{"formula": "trigonal NiPtRu₂", "sg": "P3m1", "xc": "DFT-PBE", "remark": "without LO-TO splitting", "maximum zone-center phonon frequency (no LO-TO splitting) [cm^-1]": 273}
{"formula": "orthorhombic MnY₂C₄", "sg": "Ibam", "xc": "DFT-PBE", "maximum local spin moment [μ_B]": 0.950}
{"formula": "GeSe₂ (germanium(IV) selenide)", "case": "nanosheet", "xc": "DFT-PBEsol", "remark": "doubtful: the smearing may have much effect on the result", "average in-plane Young's modulus of the sheet [N/m]": 28.50}
{"formula": "orthorhombic CuSrCdO₃", "sg": "Imm2", "xc": "SevenNet-l3i5 (machine-learned potential)", "cell volume per atom [Å³/atom]": 13.8}
{"formula": "HgAl2SiO6", "sg": "P-3m1", "xc": "MACE-MPA-0+D3(BJ) (machine-learned potential)", "second-order elastic constant C11 [GPa]": 256.8, "second-order elastic constant C12 [GPa]": 144.5, "second-order elastic constant C13 [GPa]": 61.32, "second-order elastic constant C33 [GPa]": 101.3, "second-order elastic constant C44 [GPa]": -20.30}
{"formula": "MgCu2SiO4", "sg": "P-3m1", "case": "at 4 GPa", "xc": "MACE-MPA-0 (machine-learned potential)", "cell volume per atom [Å³/atom]": 10.6}
{"formula": "orthorhombic ordered Ni₂Ge₀.₅Si₀.₅", "sg": "Pmc2₁", "case": "-2.4% biaxial strain in the (100) plane", "xc": "DFT-PBEsol", "cell volume per atom [Å³/atom]": 10.8}
{"formula": "In3GaBN5", "sg": "R3m", "xc": "GFN1-xTB (tight binding)", "cell volume per atom [Å³/atom]": 14.0}
{"formula": "tetragonal Cd₃BeO₄", "sg": "I4̄2m", "case": "on the lattice of BeZn3O4", "xc": "AM05", "computed lowest direct bandgap [eV]": 0.448}
{"formula": "hexagonal BiCd₃PAs₂", "sg": "P6̄m2", "xc": "PET-MAD-S 1.6 (machine-learned potential)", "ΔE_f [eV atom⁻¹]": 0.06}
{"formula": "face-centered cubic elemental tantalum", "xc": "DFT-r2SCAN", "D(E) averaged from about 0.2 eV below to about 0.2 eV above E_F [states/eV per atom]": 1.106, "Fermi velocity averaged over the Fermi surface [10⁵ m/s]": 5.824}
{"formula": "beta-tritin tetranitride", "sg": "P6₃/m", "xc": "DFT-r2SCAN", "cell volume per atom [Å³/atom]": 16.6}
{"formula": "orthorhombic TaCrBa₄O₈", "sg": "Cmmm", "xc": "PBE+U", "maximum local spin moment [μ_B]": 2.900}
{"formula": "Sn₃ZrS₈", "case": "nanosheet, -2.4% biaxial strain in its plane", "xc": "DFT-PBEsol", "hole effective mass (harmonic mean over directions) [m_0]": 0.322, "E(ε) − E(0) [meV atom⁻¹]": 12.99, "mean normal membrane stress (tension positive) [N/m]": -2.339}
{"formula": "Al2O3", "sg": "R3m", "xc": "LAK", "remark": "doubtful: it includes the strain energy of another functional's geometry", "ΔE_f [eV atom⁻¹]": -3.24, "observed": "Al2O3 (rhombohedral, R-3c): formation enthalpy -1675.7 kJ/mol (298 K)"}
{"formula": "trigonal ordered AlAs₀.₅Sb₀.₅", "sg": "P3m1", "xc": "r2SCAN+D4", "electron effective mass [m_0]": 0.14}